When a single F-for-O substitution in amorphous-phase InGaZnO$_4$ (at an O site originally bonded to Ga at 1.89 Å, Zn at 2.02 Å, In at 2.18 Å) is calculated with HSE06 (relaxed in HSE06) (remark: a learned potential made the glass; not checked against measurements; one site in one model), the Fermi level, counted upwards from the conduction band minimum, at which the ion takes two electrons and parts into a neutral O vacancy and a distant ion (charge +1) is 0.77 eV.